[r2SCAN] InGaZnO4 (amorphous), O atom (bonded to 1 In and 2 Ga; 3.87 Å from the defect) at interstitial H (charge -1; as a hydroxyl; nearest metals Ga at 2.4 Å, Ga at 2.6 Å, Zn at 2.9 Å, In at 2.9 Å and Zn at 3.0 Å) (remark: not checked against measurements; a learned potential made the glass; it may ionize in a larger cell; metals trap two of the electrons, and in HSE06 such forms are almost never as stable as charge +1; includes a lasting rearrangement of the glass; without the cell's charged background, about 0.2 eV higher per unit of positive charge; with the core hole its sign may differ): initial-state O 1s binding-energy shift (relative to its element's mean in the defect-free film) = 0.05 eV, initial-state O 1s binding-energy shift (relative to the same atom without the defect) = -0.58 eV